DFT results

Crystal & Symmetry & Case & Functional & Volume [Å³ per atom] \\
\hline
SnSi4C3Ge2 & P3m1 & - & PET-MAD-S 1.6 (machine-learned potential) & 15.3 \\
Co$_{3}$NiSi$_{8}$ & Pm$\bar{3}$m, cubic & - & PET-MAD-S 1.6 (machine-learned potential) & 12.5 \\
InBSb$_{2}$ & P$\bar{4}$m2, tetragonal & +3% uniaxial strain along [001] & PET-OMat-S (machine-learned potential) & 26.6 \\
CaCdBr$_{4}$ & P2/m, monoclinic & -1.5% uniaxial strain along [001] & PBE+D3(BJ) & 30.2 \\